At the PET-OMat-S (machine-learned potential) level, NbNi2Al (#123) shows an E_f of -0.4 eV/atom.
At the HSE level, MgCo2Sn (#123) shows an electronic DOS in a window of about ±0.2 eV centered on the Fermi energy of 0.159 states/eV per atom and a mean Fermi velocity ⟨vF⟩ of 7.949 10⁵ m/s.
At the LDA level, CaWF6 (#225) shows a calculated Eg of 0.0 eV.
At the BLYP level, BaCuGe2 (#166) shows a calculated Eg of 0.0 eV.
At the r²SCAN level, MoIr2Co (#40) (+1% uniaxial strain along [100]) shows a mean atomic volume of 14 A^3/atom.
According to rVV10, XeF4 (#87) (at 2 GPa) has a min. optical phonon freq. at Γ (imag. as negative) of 166.8 cm^-1.
At the HSE level, Hf3Zr2RuN6 (P3m1) shows an electronic DOS in a window of about ±0.4 eV centered on the Fermi energy of 0.230 states/eV per atom.
At the LDA level, CaAgGa3 (#119) shows an E_f of -0.4 eV/atom.
At the SCAN+rVV10 level, elpasolite Cs2NaSmCl6 shows a net spin moment of 0.5 μB per atom.
According to r²SCAN, Cs3TiF6 (#139) has a largest atomic spin magnetic moment of 0.905 μ_B.
According to SG4, VTe3 (#63) has an electronic DOS in a window of about ±0.2 eV centered on the Fermi energy of 0.520 states/eV per atom.
According to GGA-PBEsol, cubic perovskite BaMoO3 has a VRH Poisson's ratio of 0.291, a polycrystalline longitudinal sound velocity of 6.711 km/s, a speed of sound (shear waves, polycrystal) of 3.642 km/s and a Debye temperature from elastic wave velocities of 516.0 K.
At the rev-vdW-DF2 level, Pt3Se2 (#155) shows a mean atomic volume of 19 A^3/atom.
At the r²SCAN level, CsZnAs3O6 (#146) shows a density of 4.228 g/cm^3, an average nearest-neighbour interatomic distance of 1.897 Å, a lattice parameter a of 9.394 Å, a cell length c of 8.002 Å and a ⟨d⟩ from the Zn site to its 3 NNs of 1.924 Å.
According to PBEsol+DMFT, Zr5Mn4Ru (P4/mmm) has a maximum long-time d-shell magnetic moment in the paramagnetic phase of 0.844 μ_B, a max. d-shell μ_inst of 2.101 μ_B and a quasiparticle mass enhancement of 1.593.
According to HISS, Hf3InP (#63) (+2.4% uniaxial strain along [010]) has an electronic DOS in a window of about ±0.2 eV centered on the Fermi energy of 0.522 states/eV per atom.
At the r²SCAN level, a two-dimensional (2D) nanosheet of ZrS2 shows a lattice parameter a of 3.691 Å, an average nearest-neighbour interatomic distance of 2.570 Å and a thickness excluding van der Waals radii of 2.872 Å.
According to GGA-PBEsol, NiPd2Fe (#123) (remark: without LO-TO splitting) has an ω_max(Γ) of 238 cm^-1.
At the GGA-PBEsol level, Fe3Co2Ni7 (#5) (-1% biaxial strain in the (001) plane) shows a lattice parameter a of 8.422 Å, a lattice constant b of 4.896 Å, a cell length c of 6.068 Å, a density of 9.243 g/cm^3, an average nearest-neighbour interatomic distance of 2.428 Å and a shortest Ni–neighbor distance in the first coordination shell of 2.428 Å.
According to r²SCAN, ordered Cd0.125Zn0.875S (#156) has an E_f of -0.9 eV/atom.
At the HSE06+D3(BJ) level, BiSF (#186) shows an E_f of -1.3 eV/atom.
According to HSE, La2CoSn (Pnma) has a net spin moment of 0.2 μB per atom.
At the PBEsol+DMFT level, Ti3Cu4 (#139) (-1.2% biaxial strain in the (001) plane) shows a maximum long-time d-shell magnetic moment in the paramagnetic phase of 0.379 μ_B, a max. d-shell μ_inst of 1.700 μ_B and a quasiparticle mass enhancement of 1.323.
At the HSEsol level, Hf6Zn4InPb (#139) (+3% biaxial strain in the (001) plane) shows an electronic DOS in a window of about ±0.4 eV centered on the Fermi energy of 0.574 states/eV per atom.
According to r2SCAN+D3(BJ), TaNb5C3S6 (Cm) has a density of 6.113 g/cm^3, an average nearest-neighbour interatomic distance of 2.326 Å, a lattice parameter a of 5.677 Å, a lattice constant b of 9.832 Å, a cell length c of 8.717 Å and a conventional unit cell angle β of 102.6 degrees.
According to LDA, Ti3MoAl2 (#164) (+1.5% uniaxial strain along [0001]) (remark: doubtful: the average over energy may be far from the value at the Fermi level itself, and can even change the other way) has an electronic DOS in a window of about ±0.2 eV centered on the Fermi energy of 0.495 states/eV per atom.
According to r²SCAN, Ti2Pb (#63) has an electronic DOS in a window of about ±0.2 eV centered on the Fermi energy of 1.160 states/eV per atom.
At the PBEsol+SOC level, SrCaFeGeO6 (#119) shows a net spin moment of 0.3 μB per atom.
At the LDA level, AgBi (#63) shows an electronic DOS in a window of about ±0.2 eV centered on the Fermi energy of 0.416 states/eV per atom and a mean Fermi velocity ⟨vF⟩ of 9.957 10⁵ m/s.
According to r²SCAN, ordered Mg0.5Hg0.25Zn0.25S (#160) has an E_f of -1.1 eV/atom.
According to PET-OMAD-S (machine-learned potential), Ti4P5 (#87) has an E_f of -1.0 eV/atom.
At the BEEF-vdW level, BS (#186) shows an E_f of 0.5 eV/atom.